{"compound": "SnSi2Ge3", "space_group": "Cm", "method": "TASK", "harmonic mean of the directional hole effective masses [m_0]": 0.130}